DFT results

Crystal	Symmetry	System	Theory	Result
Co4Pd3	-	film, in (100) orientation,, roughly 10 Å in thickness, a {211} face of the cubic parent, outermost palladium substituted with platinum	DFT (LDA)	N(E) within ~0.2 eV of EF 1.129 states/eV per atom; near-EF spin polarization -65.92 %; maximum atom-resolved spin moment 1.864 Bohr magnetons
AsP(11-20) slab	#160	16.3 Å thin film	DFT-PBEsol	work function φ 4.86 eV